First-principles data

| Crystal | Symmetry | Theory | Computed absorption onset relative to the band gap [eV] | Optical absorption edge at 10 μm⁻¹ (direct transitions only) [eV] | Direct absorption coefficient at 589 nm [per μm] | Ideal solar cell efficiency η (thickness L = 0.5 μm, direct absorption) [%] |
|---|---|---|---|---|---|---|
| Li4MnO12VW2 | P1 | r²SCAN+U shifted to the HSE06 gap | 0.67 | 3.83 | 0.00 | 8.1 |
| C32H26N2O2S4 | P-1 | r²SCAN+rVV10 shifted to the HSE06 gap | 0.01 | 2.22 | 0.00 | 18.1 |
| BiK2O6U | P4/m | r²SCAN shifted to the HSE06 gap | 0.22 | 3.33 | 0.83 | 11.8 |
| As2CaHgSr | Cmc2_1 | r²SCAN+rVV10 shifted to the HSE06 gap | 0.20 | 1.92 | 13 | 22.1 |